DFT results

## monoclinic Cu2GaSe2S (Cc, No. 9)
r²SCAN results
volume per atom: 20 A^3/atom

## tetragonal Cs2SbCl6 (I41/amd, No. 141), antimony-121 Mössbauer spectra
r2SCAN+rVV10 results
site-averaged isomer shift δIS (rel. to InSb): -3.67 mm/s

## hexagonal Y3NiGa5 (P-62m, No. 189)
r²SCAN results
volume-normalised absorption cross-section of a small spherical particle in water over 400–700 nm: 12 μm²/μm³
volume-normalised absorption cross-section of a small spherical particle in water over 700–1350 nm: 3.8 μm²/μm³

## tetragonal Sc3Rh5Pd2P2 (I4/mmm, No. 139)
r²SCAN results
optical reflectivity R at 450 nm: 51 %
optical reflectivity R at 550 nm: 56 %
optical reflectivity R at 633 nm: 56 %
optical reflectivity R at 650 nm: 55 %

## hexagonal Ca6NiN5 (P63/mcm, No. 193)
r²SCAN results
stiffness matrix element C11: 138 GPa
stiffness matrix element C12: 75.0 GPa
stiffness matrix element C13: 41.0 GPa
stiffness matrix element C33: 170 GPa
stiffness matrix element C44: 30.0 GPa

## rhombohedral BaSrPBr (R3m, No. 160)
r2SCAN+rVV10 shifted to the HSE06 gap results
zero-frequency electronic refractive index: 2.29
clamped-ion dielectric permittivity ε(∞): 5.24
index of refraction at 589 nm: 2.70
zero-frequency electronic birefringence Δn(0): 0.024
double refraction for 589 nm light: 0.211
threshold energy for direct absorption of 1 per micrometer: 2.12 eV

## MgPdAl3 (Pnma)
r²SCAN results
ΔHf: -0.4 eV per atom

## monoclinic Ag3In2Sn2 (C2/m, No. 12)
r²SCAN results
density of states at the Fermi level: 0.32 per eV per atom

## orthorhombic Sn(PO4)F (Pnma, No. 62)
r²SCAN results
K0: 66 GPa

## orthorhombic WFe5Ir6 (Immm, No. 71)
r²SCAN results
free-carrier plasma frequency: 2.63 eV
√⟨v_F²⟩: 2.43 ×10⁵ m/s
ρ0 × λ: 19.0 ×10⁻¹⁶ Ω m²
lowest Drude plasma frequency: 2.18 eV
ωp,max: 2.90 eV
ρ0λ along the best axis: 15.8 ×10⁻¹⁶ Ω m²

## rhombohedral Y8SiBi3Te4 (R-3m, No. 166)
r2SCAN+rVV10 results
Bader volume averaged over Y sites: 17.1 Å³
Bader volume averaged over Si sites: 37.2 Å³
Bader volume averaged over Bi sites: 42.8 Å³
Bader volume averaged over Te sites: 42.0 Å³

## triclinic Tm3CuO6 (P-1, No. 2)
r²SCAN results
remark: 4f levels left out
E_hull: 20 meV/atom
ρ: 9.05 g/cm³

## tetragonal YPdAg2 (I4/mmm, No. 139)
r²SCAN results
volume-normalised absorption cross-section of a small spherical particle in water over 400–700 nm: 16 μm²/μm³
volume-normalised absorption cross-section of a small spherical particle in water over 700–1350 nm: 6.3 μm²/μm³

## tetragonal CoNi3Pt4 (I4/mmm, No. 139)
r²SCAN results
computed Eg: 0.0 eV

## tetragonal CePaSe4 (P4/mmm, No. 123)
HSE06 results
computed lowest direct bandgap: 1.05 eV

## Ba7Sr2 (P-62m)
r²SCAN results
density of states at the Fermi level: 1.01 per eV per atom